bare Pt(111) substrate, ordered monolayer of the alkyne C20H38 (R-C≡CH → RCC* + ½ H2, R = octadecyl), molecular coverage 3.75 nm⁻², 1 per periodic cell by r2SCAN+rVV10 on rev-vdW-DF2 geometries (remark: not checked against measurements) → SAM formation energy per molecule vs the unfunctionalized surface and gas-phase precursor (negative if exothermic) -3.02 eV, bare-surface work function Φ0 5.84 eV
pristine AlN(101̄0), ordered monolayer of the thiol C10H5F17S (R-SH → RS* + H*, R = 1H,1H,2H,2H-perfluorodecyl, H* on a surface anion), molecular coverage 2.59 nm⁻², 2 per periodic cell by BEEF-vdW on rev-vdW-DF2 geometries (remark: not checked against measurements; a packing with broken molecules is lower, so the layer may not last) → SAM formation energy per molecule vs the unfunctionalized surface and gas-phase precursor (negative if exothermic) -3.49 eV
bare Al(111), ordered monolayer of the amine C6H7N (R-NH2 → RNH2*, R = phenyl), 3.63 molecules per nm², 1 per cell by r2SCAN+rVV10 on rev-vdW-DF2 geometries (remark: not checked against measurements; a thicker slab binds a little more weakly) → SAM formation energy per molecule vs the unfunctionalized surface and gas-phase precursor (negative if exothermic) -0.84 eV